Formula & Space group & Case & Functional & Remark & Result \\
\hline
AgAuCd2 & Fm-3m & r2SCAN structure & LAK + Boltzmann transport with a constant mean free path & not checked against measurements; the lattice has imaginary phonons at 295 K in one or more functionals & orbital MR (B ⊥ I, Bλ = 100 T nm, three-axis average) 0.55 %; orbital MR (B ⊥ I, Bλ = 1000 T nm, three-axis average) 21 %; relative resistivity change from orbital motion in a longitudinal magnetic field, averaged over three axes at Bℓ = 100 T nm 0.32 %; relative resistivity change from orbital motion in a longitudinal magnetic field, averaged over three axes at Bℓ = 1000 T nm 12 % \\
amorphous InGaZnO$_4$ cooled from the melt at 3 K/ps & - & O atom (bonded to 1 Ga and 2 Zn at 1.82 to 1.94 Å), melt-quench model no. 7, without defects & r2SCAN with semicore states & such values missed their lab check; a learned potential made the glass & oxygen-17 quadrupolar coupling C_Q 5.34 MHz \\
H_i in a-Ga-Zn-O (Ga:Zn = 1:2) & - & average over sites & DD-PBE0 + transition-state theory with r2SCAN prefactors & a learned potential made the glass; not checked against measurements & log10 proton hopping rate [s⁻¹], lowest-E$_a$ jump to a neighboring O, charge +1, 100 °C 5.7; log10 proton hopping rate [s⁻¹], lowest-E$_a$ jump to a neighboring O, charge +1, 250 °C 7.8; log10 proton hopping rate [s⁻¹], lowest-E$_a$ jump to a neighboring O, charge +1, 400 °C 9.0 \\
($\bar{1}$11) facet of monoclinic HfO$_2$ hydroxylated to 2.3 terminal and 2.3 bridging OH sites per nm² & - & band of the antisymmetric Hf-O stretch of O bonded to three Hf (mixed with the skeletal bend at Hf bonded to Cl and six O; one mode per cell) at the reacting site before the step O-HfCl3* + H2O → O-HfCl2(OH)* + HCl (earlier: HfCl4 binds at O-H and loses Cl as HCl), 1.3 nm² supercell & PBEsol & - & ⟨d⟩ of the stretching bonds 2.021 Å \\
hexagonal gallium(III) nitride & - & interstitial Ru atom (Ru$_{i}$), total magnetic moment 0 μB for q = +2 and 1 μB for q = +1 & HSE06 & one charge is never the lowest (negative U); from an extrapolated curve; such barriers missed their lab check, and real ones can be far lower & classical barrier for electron capture at charge state +2 (configuration-coordinate diagram) 0.03 eV; Marcus barrier height for electron trapping at the defect with charge +2 0.03 eV; Marcus barrier for hole capture in charge state +1 0.79 eV \\
non-crystalline In–Ga–Zn oxide with [In]:[Ga]:[Zn] = 5:1:3 & - & O atom (bonded to 1 In, 1 Ga and 1 Zn; 3.73 Å from the defect) at interstitial H (charge -1; as a hydroxyl; nearest metals Zn at 2.4 Å, Zn at 2.5 Å, In at 2.5 Å, In at 2.9 Å and In at 3.3 Å) & LAK on r2SCAN geometries & such values missed their lab check; a learned potential made the glass; it may ionize in a larger cell; metals trap two of the electrons, and in HSE06 such forms are almost never as stable as charge +1; includes a lasting rearrangement of the glass & oxygen-17 quadrupolar coupling C_Q 4.76 MHz \\
zincite (zinc(II) oxide) & - & N-for-O substitution (NO), charge +1, spin 1, about C1 symmetry, nucleus: Zn with 3 O at 1.93 to 1.96 Å and 1 N at 2.01 Å, 2.01 Å from the atom with the most spin, mean of 2 alike & HSE06 & this charge is never the stable one & Voronoi spin population of the atom 0.032 electrons; net s-electron spin within the atom's projector augmented-wave sphere -0.009 electrons; l = 1 component of the spin population in the atom's PAW sphere -0.002 electrons; d-projected spin magnetization within the atom's PAW sphere 0.041 electrons \\
MoO$_2$Cl$_2$/Ge(100)-(2×1) with OH and H on opposite ends of each dimer and every OH on the same side of the row & - & not dissociated, surface concentration 0.78E14 cm-2 & r2SCAN+rVV10 & - & net Bader charge of the adsorbate -0.17 e; shift in the local vacuum level above the surface upon adsorption 0.48 eV \\
amorphous In-Zn oxide (In:Zn = 2:1) & - & In atom (bonded to 5 O and 1 H; to 6 O without the defect; 1.84 Å from the defect) at an O vacancy holding one H (charge +1; as H on metal; the missing O was bonded to 3 In and 1 Zn; nearest metals Zn at 2.2 Å, In at 2.2 Å, In at 2.3 Å, In at 2.3 Å and Zn at 3.4 Å) & HSE06 on r2SCAN geometries & such values missed their lab check, which had only other elements; a learned potential made the glass; the sign means little, as η is near 1 & C_Q (e²qQ/h) of ¹¹⁵In 177 MHz \\
β-phase Si$_3$N$_4$ (0001) surface with areal densities of 6.0 NH$_2$/nm² and 6.0 NH/nm² & - & band of the scissor of NH2 bonded to Si (one mode per cell) at the reacting site after the step N-H* + SiH3(NiPr2) → N-SiH3* + HNiPr2, 1.5 nm² supercell & PBEsol & such values missed their lab check in r2SCAN+rVV10; the product may have lower forms & harmonic frequency 1441 cm^-1 \\
non-crystalline In–Ga–Zn oxide with [In]:[Ga]:[Zn] = 1:3:2 & - & O atom (neighbours Ga at 1.83 Å (which has 3 O), Ga at 1.86 Å (4 O), Zn at 1.94 Å (4 O); 3.04 Å from the defect) at an O vacancy (charge +1; the missing O was bonded to 3 Ga; nearest metals Ga at 1.9 Å, Ga at 1.9 Å, Ga at 2.1 Å, Ga at 3.5 Å and Ga at 3.6 Å) & LAK on r2SCAN geometries & not checked against measurements; a learned potential made the glass; this form is never the stable one in HSE06 & Fermi contact coupling A$_{iso}$ of ¹⁷O -61.2 MHz; ¹⁷O hyperfine coupling A$_{xx}$ (smallest-magnitude principal value) -50.9 MHz; principal value of A(¹⁷O) with the second-largest magnitude -50.9 MHz; largest-magnitude principal component of the oxygen-17 hyperfine interaction -81.7 MHz \\
the reaction PtCl2(CO)2(g) + 2/3 Si3H8(g) → PtSi(s) + SiCl2(g) + 2 CO(g) + 8/3 H2(g) & - & - & ωB97M-V with measured sublimation enthalpies and rev-vdW-DF2's formation energy of the solid & this method missed its lab check & Δ$_r$H(298 K) -1.92 eV \\